Relaxed structures from a DFT study of interstitial H at the (011) twin boundary in monoclinic HfO2

They can include metastable forms and reference structures, such as a clean host or a free molecule. Learned potentials proposed many of the starting structures, and made any amorphous part.

A periodic cell (HHf108O216, charge -1), relaxed in r2SCAN:
325
Lattice="9.3556 -7.3571 0 5.9847 7.3571 0 -0.0218 0.1695 32.8333" pbc="T T T"
O 6.612 -4.243 0.23
O 11.726 -4.243 0.231
O 7.484 3.114 0.23
O 4.425 -0.743 0.332
O 9.538 -0.743 0.333
O 14.652 -0.743 0.333
Hf 3.415 1.25 0.344
Hf 8.528 1.251 0.344
Hf 13.642 1.251 0.343
O 9.12 -4.465 0.405
Hf 8.333 -2.54 0.416
O 4.878 2.892 0.405
O 9.991 2.893 0.405
Hf 4.091 4.817 0.417
Hf 9.204 4.817 0.416
O 1.538 0.804 0.964
O 6.651 0.805 0.964
O 11.765 0.804 0.963
O 7.211 -1.758 1.861
O 12.324 -1.758 1.861
O 8.082 5.599 1.861
O 8.531 -6.203 2.169
Hf 10.287 -4.805 2.192
O 4.477 -2.698 2.192
O 9.591 -2.698 2.193
O 4.288 1.155 2.17
O 9.402 1.154 2.169
Hf 6.044 2.552 2.192
Hf 11.158 2.553 2.192
O 5.349 4.659 2.193
Hf 5.584 -0.667 2.388
Hf 10.698 -0.666 2.389
Hf 6.456 6.691 2.389
O 6.891 -4.218 3.069
O 2.648 3.139 3.072
O 7.762 3.139 3.071
O 1.461 0.83 3.425
O 6.575 0.83 3.425
O 11.689 0.831 3.425
Hf 8.043 -2.588 3.701
Hf 13.156 -2.588 3.701
Hf 8.914 4.769 3.701
O 3.969 -0.658 3.942
O 9.083 -0.658 3.942
O 14.197 -0.657 3.943
O 9.179 -4.442 4.113
Hf 3.325 1.376 4.089
Hf 8.44 1.376 4.088
Hf 13.553 1.377 4.088
O 4.936 2.915 4.113
O 10.05 2.915 4.111
O 6.269 -1.696 4.216
O 11.383 -1.693 4.218
O 7.141 5.662 4.219
O 3.562 -2.522 5.74
O 8.676 -2.522 5.739
O 2.247 2.128 5.661
O 7.363 2.13 5.66
O 12.477 2.132 5.658
O 4.433 4.835 5.739
Hf 5.164 -1.034 5.794
Hf 10.275 -1.034 5.795
Hf 6.034 6.323 5.796
O 8.74 -6.353 5.899
O 4.497 1.003 5.896
O 9.612 1.003 5.897
Hf 9.816 -4.393 6.159
Hf 5.575 2.962 6.157
Hf 10.689 2.966 6.157
O 1.785 -0.443 6.723
O 6.904 -0.444 6.717
O 12.012 -0.442 6.724
O 5.853 -2.798 6.77
O 10.965 -2.8 6.768
O 6.721 4.556 6.773
Hf 2.928 1.127 7.403
Hf 8.042 1.125 7.401
Hf 13.153 1.128 7.401
O 8.254 -4.284 7.661
Hf 7.615 -2.242 7.671
Hf 12.727 -2.244 7.665
O 4.011 3.069 7.655
O 9.122 3.068 7.656
Hf 8.484 5.114 7.669
O 4.066 -0.76 7.782
O 9.18 -0.76 7.789
O 14.291 -0.76 7.786
O 10.53 -5.329 7.973
O 6.284 2.016 7.965
O 11.402 2.032 7.963
O 6.473 -1.615 9.246
O 11.573 -1.631 9.248
O 7.338 5.742 9.248
O 3.572 1.171 9.432
O 8.687 1.167 9.434
O 13.801 1.17 9.43
Hf 9.382 -4.706 9.539
Hf 5.144 2.648 9.535
Hf 10.253 2.655 9.533
O 3.631 -2.659 9.56
O 8.755 -2.659 9.578
O 4.502 4.697 9.557
Hf 4.712 -0.718 9.804
Hf 9.826 -0.713 9.815
Hf 5.586 6.637 9.808
O 6.901 3.205 10.444
O 6.023 -4.143 10.458
O 11.126 -4.137 10.475
O 0.741 0.851 10.486
O 5.858 0.851 10.487
O 10.983 0.858 10.453
Hf 12.295 -2.558 11.034
Hf 7.176 -2.555 11.055
Hf 8.046 4.797 11.05
O 3.137 -0.601 11.312
O 8.259 -0.605 11.32
O 13.369 -0.593 11.327
Hf 2.477 1.434 11.415
Hf 7.6 1.43 11.402
Hf 12.709 1.437 11.392
O 8.313 -4.438 11.481
O 4.08 2.923 11.47
O 9.19 2.919 11.471
O 5.401 -1.702 11.552
O 10.567 -1.626 11.607
O 6.256 5.635 11.561
O 10.71 -5.3 12.999
O 11.557 1.995 12.988
O 6.494 2.084 12.992
O 7.818 -2.511 13.106
O 12.923 -2.52 13.088
Hf 4.304 -0.987 13.12
O 8.675 4.844 13.096
Hf 5.187 6.374 13.138
Hf 9.392 -1.008 13.154
O 8.776 1.039 13.284
O 13.881 1.045 13.289
O 3.67 1.051 13.263
Hf 8.946 -4.382 13.509
Hf 4.737 2.957 13.491
Hf 9.8 2.99 13.512
O 1.052 -0.441 13.8
O 6.148 -0.438 13.841
O 5.002 -2.759 14.09
O 10.122 -2.799 14.086
O 11.143 -0.476 14.148
O 5.839 4.616 14.152
Hf 2.05 1.054 14.826
Hf 7.169 1.069 14.83
Hf 12.284 1.127 14.81
Hf 11.88 -2.312 14.944
O 7.371 -4.267 15.01
O 3.357 -0.761 15.047
O 3.167 3.051 14.996
O 8.254 3.111 15.02
Hf 7.576 5.199 15.038
Hf 6.66 -2.154 15.071
O 8.418 -0.775 15.066
O 13.494 -0.753 15.085
O 5.539 2.144 15.347
O 10.65 2.229 15.33
O 9.799 -5.166 15.37
O 1.006 -0.385 16.246
O 6.127 -0.397 16.317
O 11.216 0.204 16.714
Hf 8.579 -4.502 16.799
O 7.932 -2.522 16.846
O 13.01 -2.501 16.8
O 10.575 -2.317 16.843
H 11.754 -0.587 16.792
Hf 4.454 2.945 16.812
Hf 9.528 2.973 16.799
O 8.762 4.889 16.828
O 5.303 -2.711 16.926
Hf 14.5 -0.876 16.89
Hf 4.218 -0.814 16.885
Hf 9.225 -0.785 16.893
O 13.524 1.127 16.884
O 3.225 1.152 16.883
O 8.318 1.18 16.869
O 6.179 4.624 16.949
O 9.826 -5.133 18.239
O 5.529 2.132 18.292
O 10.611 2.201 18.315
Hf 11.773 -2.354 18.624
Hf 6.622 -2.332 18.563
O 3.055 -0.802 18.643
O 8.17 -0.8 18.63
O 13.27 -0.832 18.602
Hf 7.519 5.026 18.577
O 7.343 -4.332 18.669
O 3.129 3.039 18.674
O 8.212 3.043 18.674
Hf 2.065 1.096 18.804
Hf 7.174 1.103 18.84
Hf 12.223 1.08 18.788
O 6.524 6.878 18.965
O 5.693 -0.495 19.052
O 10.852 -0.509 19.192
O 5.01 -2.854 19.725
O 10.106 -2.873 19.692
O 5.886 4.501 19.722
Hf 8.903 -4.452 20.125
Hf 4.691 2.916 20.148
Hf 9.781 2.931 20.142
O 13.816 1.008 20.336
O 3.597 1.023 20.364
O 8.72 1.013 20.386
Hf 5.081 6.329 20.446
O 7.746 -2.496 20.543
Hf 4.218 -1.031 20.463
Hf 9.323 -1.041 20.486
O 10.569 -5.587 20.641
O 12.874 -2.492 20.56
O 8.625 4.873 20.555
O 6.349 1.802 20.666
O 11.458 1.814 20.652
O 10.591 -1.46 22.005
O 5.496 -1.424 21.991
O 6.367 5.948 21.971
O 8.271 -4.447 22.149
Hf 12.673 1.45 22.235
Hf 2.45 1.45 22.246
O 4.027 2.916 22.164
O 9.14 2.923 22.174
O 3.119 -0.571 22.35
O 13.341 -0.573 22.339
Hf 7.577 1.451 22.265
O 8.226 -0.58 22.363
Hf 7.13 -2.531 22.575
Hf 12.249 -2.531 22.587
Hf 8 4.835 22.578
O 5.904 -4.082 23.008
O 11.013 -4.084 22.999
O 6.768 3.283 23.004
O 0.795 0.906 23.337
O 5.912 0.907 23.344
O 11.017 0.902 23.33
Hf 9.805 -0.65 23.817
Hf 4.692 -0.643 23.81
Hf 5.557 6.717 23.803
O 3.595 -2.596 24.04
O 8.706 -2.606 24.039
O 4.472 4.761 24.039
Hf 9.361 -4.634 24.112
Hf 5.121 2.726 24.116
Hf 10.235 2.728 24.114
O 3.555 1.265 24.219
O 8.671 1.264 24.225
O 13.782 1.263 24.217
O 6.348 -1.723 24.391
O 11.467 -1.722 24.395
O 7.218 5.643 24.386
O 10.6 -5.051 25.668
O 6.36 2.304 25.671
O 11.471 2.3 25.669
O 4.036 -0.679 25.84
O 9.15 -0.684 25.842
O 14.264 -0.678 25.838
Hf 7.583 -2.145 25.948
Hf 8.456 5.217 25.946
O 8.24 -4.176 26.027
Hf 12.703 -2.141 25.953
O 4 3.184 26.026
O 9.113 3.185 26.026
Hf 2.902 1.228 26.253
Hf 8.015 1.227 26.256
Hf 13.13 1.227 26.253
O 1.68 -0.321 26.712
O 6.793 -0.323 26.712
O 11.907 -0.322 26.715
O 5.938 -2.695 27.067
O 11.054 -2.694 27.069
O 6.81 4.664 27.064
Hf 9.82 -4.246 27.486
Hf 5.579 3.111 27.487
Hf 10.691 3.11 27.486
O 8.722 -6.196 27.712
O 4.48 1.162 27.711
O 9.593 1.161 27.712
Hf 5.139 -0.862 27.81
Hf 10.254 -0.863 27.811
Hf 6.012 6.496 27.81
O 3.565 -2.324 27.898
O 8.68 -2.325 27.899
O 4.439 5.034 27.9
O 2.096 1.998 28.073
O 7.21 1.998 28.074
O 12.324 1.998 28.073
O 6.371 -1.179 29.404
O 11.485 -1.179 29.405
O 7.243 6.178 29.404
O 9.192 -4.281 29.503
O 4.95 3.077 29.503
O 10.063 3.077 29.502
Hf 7.629 -5.73 29.599
Hf 3.387 1.627 29.599
Hf 8.501 1.627 29.6
O 4 -0.428 29.699
O 9.114 -0.428 29.7
O 14.228 -0.428 29.7
Hf 8.022 -2.321 29.917
Hf 13.136 -2.32 29.918
Hf 8.894 5.037 29.916
O 6.812 -3.893 30.299
O 11.926 -3.893 30.299
O 7.684 3.465 30.299
O 1.932 1.087 31.041
O 7.046 1.086 31.043
O 12.159 1.087 31.042
Hf 5.539 -0.498 31.253
Hf 10.653 -0.498 31.254
Hf 6.411 6.86 31.253
O 8.797 -5.954 31.42
O 4.463 -2.465 31.377
O 9.577 -2.465 31.377
O 4.554 1.403 31.419
O 9.668 1.403 31.42
O 5.335 4.893 31.377
Hf 10.333 -4.441 31.496
Hf 6.091 2.917 31.496
Hf 11.204 2.917 31.496
O 7.175 -1.558 31.782
O 12.289 -1.558 31.782
O 8.047 5.8 31.782

A periodic cell (HHf108O216, charge -1), relaxed in r2SCAN:
325
Lattice="9.3556 -7.3571 0 5.9847 7.3571 0 -0.0218 0.1695 32.8333" pbc="T T T"
O 9.639 -6.737 0.23
O 5.397 0.62 0.226
O 10.511 0.62 0.227
O 5.942 -1.959 1.112
O 11.056 -1.959 1.111
O 6.813 5.398 1.112
O 3.022 0.949 1.425
O 8.135 0.949 1.426
O 13.248 0.949 1.425
Hf 9.011 -5.005 1.468
O 8.32 -2.897 1.452
Hf 4.768 2.352 1.467
Hf 9.882 2.352 1.468
O 4.078 4.46 1.452
O 9.191 4.46 1.452
Hf 4.318 -0.868 1.653
Hf 9.432 -0.868 1.653
Hf 14.546 -0.868 1.654
O 10.738 -4.424 2.319
O 6.496 2.933 2.318
O 11.61 2.933 2.318
O 9.544 -6.732 2.691
O 5.303 0.625 2.689
O 10.416 0.625 2.689
Hf 6.773 -2.788 2.965
Hf 11.887 -2.788 2.965
Hf 7.644 4.569 2.965
O 2.699 -0.862 3.199
O 7.812 -0.862 3.199
O 12.926 -0.862 3.199
O 7.909 -4.647 3.366
Hf 2.057 1.171 3.352
Hf 7.17 1.171 3.352
Hf 12.283 1.171 3.353
O 3.667 2.709 3.365
O 8.78 2.709 3.366
O 4.998 -1.901 3.471
O 10.111 -1.901 3.471
O 5.869 5.456 3.471
O 10.336 -5.428 4.915
O 6.093 1.929 4.915
O 11.207 1.929 4.915
O 7.405 -2.731 4.993
O 12.519 -2.731 4.993
O 8.277 4.626 4.993
Hf 3.893 -1.239 5.062
Hf 9.007 -1.238 5.062
Hf 14.12 -1.238 5.062
O 3.227 0.798 5.153
O 8.341 0.798 5.152
O 13.454 0.798 5.153
Hf 8.548 -4.599 5.423
Hf 4.305 2.759 5.424
Hf 9.419 2.758 5.424
O 4.58 -3.005 6.031
O 9.693 -3.005 6.03
O 5.632 -0.649 5.973
O 10.747 -0.649 5.972
O 5.451 4.352 6.03
O 6.504 6.709 5.973
Hf 1.658 0.923 6.667
Hf 6.771 0.923 6.667
Hf 11.884 0.923 6.668
O 6.981 -4.494 6.913
Hf 6.343 -2.449 6.934
Hf 11.457 -2.449 6.935
O 2.739 2.864 6.914
O 7.852 2.864 6.913
Hf 7.214 4.908 6.935
O 2.796 -0.968 7.038
O 7.91 -0.967 7.036
O 13.023 -0.968 7.038
O 9.254 -5.543 7.223
O 5.011 1.813 7.223
O 10.124 1.812 7.223
O 5.201 -1.814 8.503
O 10.315 -1.813 8.502
O 6.071 5.542 8.504
O 2.304 0.961 8.687
O 7.416 0.962 8.686
O 12.53 0.961 8.688
Hf 8.112 -4.911 8.805
O 7.473 -2.866 8.816
O 12.586 -2.867 8.818
Hf 3.87 2.446 8.806
Hf 8.982 2.447 8.806
O 8.343 4.491 8.817
Hf 3.442 -0.925 9.069
Hf 8.556 -0.923 9.068
Hf 13.669 -0.924 9.071
O 8.825 -6.71 9.749
O 9.874 -4.353 9.7
O 5.632 3.003 9.701
O 10.747 3.003 9.699
O 4.581 0.645 9.752
O 9.694 0.647 9.753
Hf 5.908 -2.76 10.315
Hf 11.022 -2.76 10.316
Hf 6.779 4.597 10.318
O 1.871 -0.801 10.577
O 6.985 -0.8 10.575
O 12.097 -0.801 10.577
O 7.048 -4.635 10.732
Hf 1.206 1.235 10.678
Hf 6.318 1.235 10.68
Hf 11.43 1.235 10.68
O 2.806 2.721 10.734
O 7.92 2.722 10.733
O 4.119 -1.93 10.811
O 9.235 -1.923 10.808
O 4.992 5.434 10.814
O 9.451 -5.473 12.253
O 5.209 1.891 12.256
O 10.325 1.896 12.258
O 6.544 -2.714 12.359
O 11.658 -2.717 12.361
Hf 3.041 -1.179 12.386
Hf 8.158 -1.176 12.383
Hf 13.262 -1.181 12.39
O 7.419 4.639 12.36
O 2.396 0.853 12.534
O 7.512 0.858 12.531
O 12.621 0.855 12.534
Hf 7.682 -4.571 12.768
Hf 3.435 2.786 12.775
Hf 8.551 2.788 12.774
O 4.91 -0.633 13.042
O 10.022 -0.632 13.05
O 5.77 6.718 13.06
O 8.839 -2.944 13.377
O 4.591 4.41 13.394
O 9.707 4.418 13.409
Hf 0.779 0.859 14.087
Hf 5.892 0.864 14.083
Hf 11.012 0.86 14.09
O 6.138 -4.451 14.281
O 11.243 -4.461 14.283
Hf 5.442 -2.351 14.28
Hf 10.539 -2.355 14.293
O 2.075 -0.966 14.303
O 7.198 -0.957 14.308
O 12.31 -0.959 14.316
O 7.005 2.896 14.28
Hf 6.296 5.002 14.294
O 8.507 -5.402 14.607
O 4.267 1.954 14.615
O 9.386 1.957 14.617
O 4.825 -0.608 15.499
O 9.939 -0.614 15.507
O 5.705 6.764 15.523
Hf 7.392 -4.613 16.052
O 6.596 -2.692 16.084
O 11.728 -2.699 16.078
Hf 2.952 -1.06 16.129
Hf 8.062 -1.055 16.144
O 1.938 0.927 16.128
O 7.047 0.945 16.147
O 12.157 0.946 16.14
Hf 3.131 2.723 16.063
Hf 8.257 2.728 16.061
O 7.48 4.654 16.071
O 9.097 -2.93 16.176
Hf 13.179 -1.044 16.157
O 4.885 4.453 16.214
O 3.996 -2.912 16.263
O 8.512 -5.447 17.515
O 4.277 1.932 17.533
O 9.402 1.938 17.533
Hf 5.365 -2.549 17.822
Hf 10.467 -2.548 17.788
Hf 6.229 4.816 17.798
O 11.227 -4.552 17.904
O 6.121 -4.527 17.942
O 1.787 -1.045 17.882
O 6.875 -1.022 17.891
O 12.005 -1.024 17.9
O 6.997 2.838 17.945
Hf 0.785 0.843 18.037
Hf 5.905 0.874 18.058
Hf 11.039 0.858 18.065
O 9.486 -0.716 18.212
O 4.394 -0.719 18.254
O 14.618 -0.746 18.255
O 8.8 -3.088 18.921
O 4.613 4.241 18.958
O 9.764 4.258 19.035
Hf 7.669 -4.683 19.392
Hf 3.401 2.697 19.419
Hf 8.55 2.69 19.395
O 2.311 0.782 19.583
O 7.433 0.8 19.608
O 12.543 0.785 19.63
O 11.391 -2.727 19.665
Hf 2.96 -1.252 19.712
Hf 8.076 -1.262 19.703
O 6.49 -2.694 19.818
Hf 13.147 -1.373 19.783
O 7.38 4.659 19.811
O 9.31 -5.816 19.895
O 5.055 1.534 19.917
O 10.169 1.514 19.913
H 12.965 -2.782 21.083
O 4.276 -1.585 21.234
O 9.388 -1.61 21.208
O 5.291 5.982 21.205
O 7.027 -4.651 21.415
O 2.736 2.584 21.427
O 7.888 2.697 21.41
Hf 1.16 1.213 21.492
Hf 6.318 1.246 21.495
Hf 11.434 1.253 21.491
O 1.923 -0.771 21.615
O 7 -0.775 21.603
O 12.085 -0.751 21.637
Hf 5.883 -2.727 21.822
Hf 11.102 -2.744 21.761
Hf 6.739 4.657 21.817
O 9.772 -4.283 22.219
O 5.495 3.097 22.203
O 10.617 3.084 22.211
O 4.7 0.701 22.642
O 9.795 0.708 22.622
O 8.943 -6.636 22.713
Hf 8.598 -0.866 23.034
Hf 3.459 -0.839 23.066
Hf 13.681 -0.828 23.052
O 7.455 -2.794 23.287
O 8.314 4.557 23.28
Hf 8.152 -4.806 23.366
O 12.589 -2.815 23.353
Hf 3.874 2.521 23.367
Hf 8.988 2.53 23.355
O 2.331 1.05 23.506
O 7.431 1.075 23.473
O 12.551 1.088 23.475
O 10.224 -1.96 23.623
O 5.946 5.406 23.648
O 5.084 -1.96 23.653
O 9.381 -5.2 24.943
O 5.129 2.141 24.922
O 10.241 2.143 24.917
O 2.79 -0.899 25.103
O 7.906 -0.882 25.084
O 13.016 -0.866 25.092
Hf 6.344 -2.335 25.19
Hf 11.453 -2.34 25.18
Hf 7.205 5.017 25.189
O 7.008 -4.358 25.294
O 2.753 2.978 25.309
O 7.873 2.992 25.285
Hf 1.655 1.033 25.506
Hf 6.771 1.031 25.489
Hf 11.886 1.039 25.49
O 5.538 -0.514 25.939
O 10.651 -0.51 25.93
O 6.406 6.841 25.94
O 9.822 -2.883 26.349
O 5.578 4.469 26.349
O 4.713 -2.889 26.352
Hf 8.582 -4.431 26.745
Hf 4.335 2.921 26.739
Hf 9.451 2.921 26.735
O 3.22 0.956 26.97
O 8.332 0.963 26.959
O 13.445 0.967 26.966
Hf 3.896 -1.058 27.058
Hf 9.015 -1.05 27.052
Hf 14.12 -1.05 27.057
O 7.441 -2.504 27.158
O 12.555 -2.507 27.156
O 8.309 4.842 27.157
O 10.183 -5.585 27.346
O 5.948 1.777 27.329
O 11.059 1.777 27.33
O 5.134 -1.337 28.658
O 10.247 -1.336 28.655
O 6.003 6.02 28.657
O 7.932 -4.473 28.758
Hf 7.247 1.436 28.846
Hf 12.36 1.439 28.847
O 3.69 2.879 28.752
O 8.805 2.877 28.751
Hf 2.135 1.435 28.852
O 2.758 -0.619 28.963
O 7.874 -0.613 28.959
O 12.985 -0.614 28.96
Hf 6.765 -2.505 29.161
Hf 11.877 -2.507 29.159
Hf 7.633 4.849 29.16
O 5.546 -4.074 29.526
O 10.662 -4.075 29.53
O 6.418 3.28 29.526
O 0.693 0.899 30.319
O 5.804 0.898 30.311
O 10.918 0.899 30.31
Hf 4.285 -0.687 30.514
Hf 9.399 -0.685 30.512
Hf 14.512 -0.686 30.513
O 8.309 -2.66 30.622
O 4.066 4.695 30.619
O 9.179 4.693 30.62
O 3.311 1.213 30.676
O 8.423 1.214 30.675
O 13.537 1.214 30.674
Hf 4.841 2.727 30.75
Hf 9.954 2.727 30.749
Hf 9.083 -4.629 30.75
O 5.913 -1.755 31.036
O 11.026 -1.754 31.035
O 6.782 5.601 31.036
O 10.468 -4.264 32.286
O 6.226 3.093 32.284
O 11.34 3.093 32.283
O 3.146 -0.772 32.414
O 8.26 -0.771 32.415
O 13.373 -0.771 32.414
Hf 2.133 1.229 32.431
Hf 7.248 1.229 32.431
Hf 12.362 1.229 32.431
O 7.852 -4.488 32.497
Hf 7.052 -2.566 32.507
Hf 12.164 -2.567 32.506
O 3.609 2.869 32.496
O 8.723 2.869 32.497
Hf 7.922 4.79 32.507
